Computed values

crystal, system, method, remark, result
amorphous InGaZnO4 (cooled at 3 K/ps), "In atom (bonded to 5 O at 2.08 to 2.39 Å), defect-free, quenched sample 3", HSE06 on r2SCAN geometries, "such values missed their lab check, which had only other elements; a learned potential made the glass", ¹¹⁵In NQCC (C_Q) 189 MHz
"amorphous mixed oxide of indium, gallium and zinc in the atomic proportions 4:1:1", "In atom (bonded to 6 O; 2.92 Å from the defect) at an O vacancy holding one H (charge -1; as H on metal; the missing O was bonded to 3 In and 1 Zn; nearest metals Ga at 1.7 Å, In at 1.7 Å, In at 2.5 Å, In at 2.9 Å and Zn at 3.2 Å)", r2SCAN, "such values missed their lab check, which had only other elements; a learned potential made the glass; metals trap two of the electrons, and in HSE06 such forms are almost never as stable as charge +1", ¹¹⁵In NQCC (C_Q) 85 MHz; quadrupolar asymmetry parameter η_Q 0.87
"indium gallium oxide (amorphous, 3 In per 1 Ga)", "In atom (bonded to 5 O; 3.72 Å from the defect) at an O vacancy holding one H (charge +1; as H on metal; the missing O was bonded to 4 In; nearest metals In at 2.1 Å, In at 2.2 Å, In at 2.3 Å, In at 3.0 Å and Ga at 3.3 Å)", LAK on r2SCAN geometries, "such values missed their lab check, which had only other elements; a learned potential made the glass", ¹¹⁵In NQCC (C_Q) -226 MHz
"amorphous mixed oxide of indium, gallium and zinc in the atomic proportions 3:2:1", "In atom (neighbours O at 2.08, 2.16, 2.18, 2.18 and 2.28 Å; H at 1.94 Å; nearest metal Ga at 3.09 Å; 1.94 Å from the defect) at an O vacancy holding one H (charge -1; as H on metal; the missing O was bonded to 3 In and 1 Ga; nearest metals Ga at 2.0 Å, In at 2.3 Å, In at 2.3 Å, In at 2.8 Å and Zn at 3.5 Å)", r2SCAN, "such values missed their lab check, which had only other elements; a learned potential made the glass; it may ionize in a larger cell; metals trap two of the electrons, and in HSE06 such forms are almost never as stable as charge +1; includes a lasting rearrangement of the glass", ¹¹⁵In NQCC (C_Q) 160 MHz; quadrupolar asymmetry parameter η_Q 0.56
"amorphous mixed oxide of indium, gallium and zinc in the atomic proportions 3:1:2", "In atom (bonded to 6 O; 3.99 Å from the defect) at an O vacancy (charge +2; the missing O was bonded to 1 In, 2 Ga and 1 Zn; nearest metals Zn at 2.0 Å, In at 2.1 Å, Ga at 2.2 Å, Ga at 2.3 Å and In at 3.7 Å)", r2SCAN, "such values missed their lab check, which had only other elements; a learned potential made the glass; includes a lasting rearrangement of the glass", ¹¹⁵In NQCC (C_Q) -151 MHz; quadrupolar asymmetry parameter η_Q 0.43
"indium gallium oxide (amorphous, 2 In per 1 Ga)", "In atom (with a share of the trapped electrons; neighbours O at 2.07, 2.18, 2.27 and 2.62 Å; nearest metal In at 2.78 Å; 2.53 Å from the defect) at interstitial H (charge -1; as a hydroxyl; nearest metals Ga at 2.4 Å, In at 2.5 Å, Ga at 2.6 Å, In at 2.6 Å and In at 2.7 Å)", HSE06 on r2SCAN geometries, "such values missed their lab check, which had only other elements; a learned potential made the glass; metals trap two of the electrons, and in HSE06 such forms are almost never as stable as charge +1", ¹¹⁵In NQCC (C_Q) -438 MHz; quadrupolar asymmetry parameter η_Q 0.42
"amorphous mixed oxide of indium, gallium and zinc in the atomic proportions 5:1:3", "In atom (bonded to 6 O at 2.16 to 2.37 Å), defect-free, quenched sample 1", LAK on r2SCAN geometries, "such values missed their lab check, which had only other elements; a learned potential made the glass", ¹¹⁵In NQCC (C_Q) -148 MHz
"amorphous mixed oxide of indium, gallium and zinc in the atomic proportions 4:2:3", "In atom (with a share of the trapped electrons; neighbours O at 2.10, 2.15, 2.17 and 2.29 Å; nearest metal Zn at 3.18 Å; 3.62 Å from the defect) at interstitial H (charge -1; as a hydroxyl; nearest metals Zn at 2.3 Å, Zn at 2.5 Å, Zn at 2.7 Å, In at 2.7 Å and In at 2.8 Å)", HSE06 on r2SCAN geometries, "such values missed their lab check, which had only other elements; a learned potential made the glass; it may ionize in a larger cell; metals trap two of the electrons, and in HSE06 such forms are almost never as stable as charge +1", ¹¹⁵In NQCC (C_Q) 273 MHz; quadrupolar asymmetry parameter η_Q 0.50
amorphous In-Ga oxide (In:Ga = 1:1), "In atom (bonded to 5 O; 3.15 Å from the defect) at an O vacancy holding two H (charge 0; as two H on metals; the missing O was bonded to 2 In and 1 Ga; nearest metals Ga at 1.9 Å, In at 2.1 Å, In at 2.2 Å, Ga at 3.6 Å and In at 3.7 Å)", LAK on r2SCAN geometries, "such values missed their lab check, which had only other elements; a learned potential made the glass", ¹¹⁵In NQCC (C_Q) -232 MHz
In2O3 (amorphous), "In atom (bonded to 6 O; 2.79 Å from the defect) at interstitial H (charge +1; as a hydroxyl; nearest metals In at 2.6 Å, In at 2.7 Å, In at 2.8 Å, In at 2.9 Å and In at 3.1 Å)", LAK on r2SCAN geometries, "such values missed their lab check, which had only other elements; a learned potential made the glass", ¹¹⁵In NQCC (C_Q) 253 MHz
"amorphous mixed oxide of indium, gallium and zinc in the atomic proportions 2:1:1", "In atom (bonded to 5 O and 1 H; to 6 O without the defect; 2.11 Å from the defect) at an O vacancy holding one H (charge +1; as H on metal; the missing O was bonded to 2 In, 1 Ga and 1 Zn; nearest metals In at 2.1 Å, Zn at 2.2 Å, In at 2.2 Å, Ga at 2.5 Å and Zn at 3.0 Å)", HSE06 on r2SCAN geometries, "such values missed their lab check, which had only other elements; a learned potential made the glass", ¹¹⁵In NQCC (C_Q) 290 MHz
amorphous In-Ga-Zn oxide (In:Ga:Zn = 10:1:1), "In atom (bonded to 6 O at 2.15 to 2.25 Å), defect-free, quenched sample 1", LAK on r2SCAN geometries, "such values missed their lab check, which had only other elements; a learned potential made the glass", ¹¹⁵In NQCC (C_Q) 139 MHz
"amorphous mixed oxide of indium, gallium and zinc in the atomic proportions 3:1:1", "In atom (with a share of the trapped electrons; neighbours O at 2.16, 2.19, 2.29 and 2.33 Å; nearest metal In at 2.81 Å; 3.61 Å from the defect) at interstitial H (charge -1; as a hydroxyl; nearest metals In at 2.5 Å, Zn at 2.7 Å, In at 2.7 Å, In at 2.8 Å and In at 3.1 Å)", LAK on r2SCAN geometries, "such values missed their lab check, which had only other elements; a learned potential made the glass; it may ionize in a larger cell; metals trap two of the electrons, and in HSE06 such forms are almost never as stable as charge +1; includes a lasting rearrangement of the glass", ¹¹⁵In NQCC (C_Q) -194 MHz; quadrupolar asymmetry parameter η_Q 0.79
"indium zinc oxide (amorphous, 1 In per 1 Zn)", "In atom (bonded to 5 O; 3.78 Å from the defect) at an O vacancy holding one H (charge +1; as H on metal; the missing O was bonded to 3 In and 1 Zn; nearest metals Zn at 1.9 Å, In at 2.2 Å, In at 2.6 Å, In at 2.7 Å and Zn at 2.7 Å)", HSE06 on r2SCAN geometries, "such values missed their lab check, which had only other elements; a learned potential made the glass; the sign means little, as η is near 1", ¹¹⁵In NQCC (C_Q) 234 MHz